N substituting for O near the a-Al$_2$O$_3$/a-InGaZn$_4$O$_7$ interface, mixed Al/Zn coordination (2 Al, 1 Zn), 0.8 Å inside a-Al$_2$O$_3$ from interface 1 / TASK (remark: one site in one model; the same calculation in HSE06 missed its lab check) / transition level above valence band of amorphous InGaZn4O7 (0/-1) 1.32 eV